DFT results

[r²SCAN+rVV10] Mo on N's site in free-standing monolayer h-BN: most stable charge with Fermi level in mid gap = 0.00 e